First-principles data

## ordered Hf₀.₅Zr₀.₅O₂ [No. 2], cadmium substitutional on zirconium, an ordered alloy
DD-RSH-CAM results
transition level above valence band (+1/0): 1.82 eV
transition level below conduction band (+1/0): 4.71 eV
transition level above valence band (0/-2): 1.97 eV
transition level below conduction band (0/-2): 4.56 eV

## amorphous Ga-Zn-O with Ga:Zn = 1:2, Zn atom (bonded to 3 O; to 4 O without the defect; 1.71 Å from the defect) at an O vacancy (charge 0; the missing O was bonded to 1 Ga and 3 Zn; nearest metals Zn at 1.6 Å, Zn at 1.7 Å, Ga at 1.8 Å, Zn at 2.3 Å and Zn at 3.5 Å)
LAK on r²SCAN geometries results
remark: such values missed their lab check; a learned potential made the glass
quadrupole coupling C_Q of ⁶⁷Zn: -19.3 MHz

## hexagonal La₂O₃, zirconium substitutional on lanthanum next to an oxygen interstitial, charge 0, spin 1/2, about Cs symmetry, nucleus: La with 8 O at 2.38 to 2.98 Å, 2.98 Å from the atom with the most spin, mean of 2 alike
HSE results
remark: this charge is never the stable one; the isotropic part lacks core polarization
isotropic ¹³⁹La hyperfine coupling a: -18.3 MHz
axial ¹³⁹La hyperfine coupling b (A∥ = a + 2b): -1.32 MHz

## decomposition of Co(CO)₄* to Co(CO)₃* + CO* on CH₃-covered Co/Si-terminated CoSi(100) at 5.1 CH₃/nm², 1.17 nm² cell
harmonic transition-state theory on RPBE//rev-vdW-DF2 results
remark: a pose with a barely broken bond is lower; an adsorbed state may be short-lived; it may split as it lands; the barrier may be too low, as DFT didn't follow the whole path; no saddle was found on the path; may be too fast, as any rise to the separated fragments isn't counted
log10 of the forward rate constant in s⁻¹ (200 °C): 11.0
log10 of the forward rate constant in s⁻¹ (300 °C): 11.3
log10 of the forward rate constant in s⁻¹ (400 °C): 11.6

## β-N₄Si₃, carbon substitutional on silicon next to a nitrogen vacancy, on the N site with 3 Si neighbours at a mean 1.74 Å, net spin 0 μB at charge -1 and 1 μB at charge -2, in a metastable form at charge -1
HSE results
remark: such barriers missed their lab check, and real ones can be far lower
classical capture barrier from the configuration-coordinate curves (electron capture at charge -1): 0.37 eV
Marcus capture barrier (electron capture at charge -1): 0.34 eV

## interstitial C at the coincident interface between θ-phase CuAl₂(001) with Al termination and WC-prototype TaN(0001) with N termination, one solute atom per 1.08 nm², matched at 3:15 surface cells, rotated by 15°, TaN strained by 0.1% and -3.7%
r²SCAN results
remark: this method missed its lab check; an idealized interface, with no sites tried inside the TaN; the fracture surfaces are metastable; the conductor would break within itself first
Rice-Wang change in the work of separation per solute atom (negative if embrittling) (solute on the CuAl2 fracture surface): -0.56 eV
change in the work of separation per area (solute on the CuAl2 fracture surface): -0.08 J/m²

## LaSi2 [I41/amd], interstitial Si
RPBE + transition-state theory with r²SCAN vibrations results
remark: the same calculation in r2SCAN missed its lab check on diffusion in compounds; a lower path may exist
log10 of the defect's own diffusion coefficient in cm²/s at 300 °C (in the basal plane): -6.9

## GaN, cadmium substitutional on gallium next to a gallium interstitial, charge +1, spin 1/2, about Cs symmetry, nucleus: N with 4 Ga at 1.94 to 1.95 Å, 4.88 Å from the atom with the most spin
PBEsol on HSE06 geometries results
remark: this charge is never the stable one; the sign means little, as η is near 1
quadrupole coupling eQVzz/h of ¹⁴N: 0.17 MHz

## Si0.5Ge0.5(100)-(2×1), with one H on each dimer atom, gain peak (mostly the N-C stretch of CH2 bonded to C and N) in the infrared difference spectrum (after less before, reacting groups only, field normal to the surface, 20 cm-1 line width) of the step Si-H* + Hf(NEtMe)4 → Si-Hf(NEtMe)3* + HNEtMe, 1.2 nm² cell
r²SCAN+rVV10 results
remark: one random arrangement of the alloy; the product may have lower forms
harmonic wavenumber: 1180 cm-1

## non-crystalline Si₂N₂O with functional groups at areal densities of 1.7 nm⁻² (NH₂), 3.4 nm⁻² (OH) and 3.4 nm⁻² (NH), etch step (*NH)2(*O)Si(OH) + HF(g) + NH3(g) → (*NH)2(*O)SiF + H2O(g) + NH3(g) (HF replacing OH, with NH3 as the proton's relay), at the Si that starts bonded to O at 1.62, O at 1.66, N at 1.70 and N at 1.73 Å, whose 1.62 Å bond breaks, 1.18 nm² cell
rev-vdW-DF2//r²SCAN+rVV10 results
remark: r2SCAN+rVV10 missed its lab check on barriers; a higher saddle may lie on the way; its edge-sharing tetrahedra may be unusually reactive; one patch of a glass that a learned potential made; one site of one small amorphous model; the saddle covers only a later part of the step; the surface is metastable, as it has a lower form
transition-state energy (relative to the separated reactants): -0.36 eV

## single SnSe₂ sheet on a polar monolayer In₂Te₃ substrate of the α-In₂Se₃ structure type, 2×2 on √3×√3 cells, rotated by 30°, the polar layer strained to fit, the polar layer's dipole away from SnSe2, which lies on its sixfold side
r²SCAN+rVV10 results
remark: not checked against measurements
calculated band gap: 0.70 eV

## a-SiO₂ slab with a surface OH concentration of 4.1 per nm², reaction O-H* + O-Sn(OMe)3* → (O)2Sn(OMe)2* + MeOH (later ligand exchange; following O-H* + Sn(OMe)4 → O-Sn(OMe)3* + MeOH; the grafted Sn is bonded to one O and one OH of the surface), 1.45 nm² cell
transition-state theory on HSE06-D3(BJ)//r²SCAN+rVV10 with a CCSD(T) cluster correction results
remark: r2SCAN+rVV10 missed its lab check on barriers; one patch of a glass that a learned potential made; the products lie above the transition state
log10 of the rate constant of crossing the barrier in s⁻¹ (100 °C): 4.7
log10 of the rate constant of crossing the barrier in s⁻¹ (200 °C): 6.4
log10 of the rate constant of crossing the barrier in s⁻¹ (300 °C): 7.5
log10 of the rate constant of crossing the barrier in s⁻¹ (400 °C): 8.3